Simulation summary

zinc blende BP (space group #216); r²SCAN; formation energy -0.48 eV/atom; vs observed: formation enthalpy -27.6 kcal/mol, or -0.598 eV/atom (cubic, 298 K)
InCdLi (space group #51); r²SCAN; formation energy -0.25 eV/atom
NaBa (space group Pm-3m); PBE; formation energy 0.01 eV/atom
Be2CaSi2 (space group #139); r²SCAN; formation energy -0.26 eV/atom
AuMgCa (space group #62); r²SCAN; formation energy -0.69 eV/atom
Pb2CdPd2Rh (space group #65); r²SCAN; formation energy -0.24 eV/atom
PbSnC2N4 (space group #26); r2SCAN+rVV10; formation energy 0.06 eV/atom
NaTlO (space group R-3m); r2SCAN+rVV10; formation energy -1.04 eV/atom